DFT results

rev-vdW-DF2 run on adlayer of EtCp on Al-terminated NiAl(100), lateral cell area: 1.49 nm² (remark: a forced packing, past saturation) finished: work function (5.4 per nm²) = 3.59 eV, mean Bader charge per adsorbate (5.4 per nm²) = -0.90 e
r²SCAN ΔSCF on r²SCAN+rVV10 geometries run on bare Cu(111), Hf atom (bonded to 4 O, and to 2 Cu of the surface) of intact adsorbed Hf(OtBu)4, coverage 0.67 per nm² (remark: its lab check passed, but had no case like this; its calibration, in a metal, may not carry over; less sure for a transition metal in a compound) finished: core-level Hf 4f7/2 binding energy (from the Fermi level, calibrated to one measured line) = 15.98 eV